When Ge₆Sn [#166] is calculated with r²SCAN, the a-axis lattice constant is 4.109 angstrom and the cell parameter along the c axis is 70.56 angstrom.
When a neutral gallium-on-antimony antisite in GaRhSb [#216] (24-atom supercell, referenced to the pure elements) is calculated with PET-OMAD-S (machine-learned potential), the defect formation energy is 0.03 eV.
We ran r²SCAN+rVV10+SOC on the (100) face of AlHf₂Si₂ [#71] (3.8 Å slab) (remark: doubtful: the cells may differ in a second way, such as a distortion that only some of them made, so their differences needn't come from the stated change) and found that its density of states within about 0.2 eV of the Fermi energy is 0.649 states/eV per atom.
When Cd substituting for Sn (site 2 of 2) in FeSn2 [Fmmm] (1 in 24) is calculated with GGA-PBEsol, the substitution energy E_sub is 0.47 eV.
When a neutral S vacancy in Hg6S2Se3Te [P-4m2] (24-atom cell) is calculated with PBE0, the calculated max. energy gap near EF is 1.407 eV and the calculated E_gap (HOMO-LUMO) is 1.407 eV.
When the (10-10) face of Ni₃Sr₂ [#164] (7.0 Å slab) is calculated with GGA-PBEsol, the specific surface energy is 1.21 J/m^2.
When Pb2SnSSe2 [Imm2] is calculated with GGA-PBEsol, the formation enthalpy is -0.51 eV per atom.
When the (100) face of Al₂Zr₃ [#136] (3.8 Å slab) is calculated with GGA-PBEsol, the specific surface energy is 2.05 J/m^2.